DFT results

At the EAM (force field) level, Co5Ta3 in Cmmm (remark: doubtful: it relaxed to a cell whose proportions differ from the given one's by over 8%) shows a cell volume per atom of 13.1 Å^3/atom. At the DFT-PBEsol level, vacancy-ordered double perovskite Cl6Cs2Pt (+1.6% [110] uniaxial strain) (remark: doubtful) shows an electron effective mass of 0.83 m_e. At the DFT-PBEsol level, Ir3AgCu4 in Cm (-0.5% biaxial strain in the (001) plane) shows a density of states within about 0.2 eV of the Fermi energy of 1.050 states/eV per atom, a total energy per atom referenced to zero strain of 0.614 meV per atom and an average in-plane stress (tensile positive) of -1.569 GPa. At the DFT-r2SCAN level, LaNiAl in P-62m (+2.4% biaxial strain in the (0001) plane) shows a density of states within about 0.2 eV of the Fermi energy of 0.778 states/eV per atom, a total energy per atom referenced to zero strain of 5.335 meV per atom and an average in-plane stress (tensile positive) of 1.224 GPa. At the PBEsol+DMFT level, CoO6Sc2V in R3 shows a calculated Eg of 0.43 eV. At the DFT-PBEsol level, CaZnV2O7 in C2 shows a wavenumber of the lowest-lying optical phonon at the Brillouin zone centre (negative if imaginary) of 76.94 cm^-1, an ε∞ (isotropic average) of 4.430 and a zero-frequency electronic refractive index (directional average) of 2.105. At the DFT-PBEsol level, La2Mo4O15 in P2_1/c (-0.5% isotropic strain within the (001) plane) shows a total energy per atom referenced to zero strain of 0.203 meV per atom and an average in-plane stress (tensile positive) of -0.432 GPa. According to DFT-HSE06, CdZn6Se7 in R3m (+1.5% biaxial strain in the (0001) plane) has a perpendicular strain ε⊥ along the (0001) normal of -0.944 %. According to DFT-r2SCAN, hexagonal Mn3Sn in P63/mmc has a density of states within about 0.2 eV of the Fermi energy of 0.790 states/eV per atom, an electron spin polarization in an energy window around EF of -52.90 %, a Hill shear modulus of 54.52 GPa, a VRH-averaged elastic modulus E of 124.7 GPa, a single-crystal elastic constant C11 of 117.3 GPa and a single-crystal elastic constant C12 of 21.03 GPa. According to DFT-HSE06, LiNi8 in I4/mmm has a magnetic moment of 0.66 μ_B/atom. At the DFT-r2SCAN level, La6GeBi2 in Amm2 shows an E_form of -0.82 eV per atom. According to DFT-r2SCAN, Al5AsN3P in R3m (pressurized to 5 GPa) has a volumetric strain of -3.848 %. At the DFT-r2SCAN level, OSc2Zn in R-3m shows a Debye temperature ΘD from the average sound velocity of 511.6 K. At the DFT-PBEsol level, Co3Fe3MnPt in P4mm (remark: not the ground state) shows a cell parameter a of 3.574 Å, a lattice parameter c of 7.273 Å, a crystallographic density Dx of 10.62 g cm⁻³, a mean NN distance of 2.463 Å, a smallest first-neighbour distance of manganese of 2.529 Å and a d_max from Mn to its first coordination shell of 2.724 Å. At the DFT-PBEsol level, AuClI2Rb4 in Imma (remark: doubtful) shows an electron effective mass of 0.66 m_e. At the DFT (LDA) level, Al4Cu3GeLa2 in P-4m2 (using the La2Au3Al4Ge cell parameters) shows a density of states within about 0.2 eV of the Fermi energy of 0.451 states/eV per atom.